With unimolecular rate theory on ωB97M(2)//PBE0-D3(BJ), we obtain for gaseous SiH2(CH3)2 (10 Pa in N<sub>2</sub> carrier gas at 100 Pa) (remark: the same calculation in ωB97M-V missed its lab check on main-group rates; faster routes may be missing) a log₁₀ of the overall single-step unimolecular decomposition rate (s⁻¹) at 100 °C of -26.3, a log₁₀ of the overall single-step unimolecular decomposition rate (s⁻¹) at 200 °C of -17.8, a log₁₀ of the overall single-step unimolecular decomposition rate (s⁻¹) at 300 °C of -12.3, a log₁₀ of the overall single-step unimolecular decomposition rate (s⁻¹) at 400 °C of -8.5 and a T<sub>dec</sub> (total one-step unimolecular decomposition rate = 0.01 s⁻¹) of 665 °C. With r2SCAN+rVV10, we obtain for wurtzite GaN with Y on 8.33% of the cation sites ((0001) film at 0% biaxial strain, one quasi-random Ga44Y4N48 cell) a ρ of 6.013 g/cc, an effective polar phonon frequency perpendicular to the c axis of 536 cm-1 and an effective frequency of polar phonons polarised along c of 495 cm-1.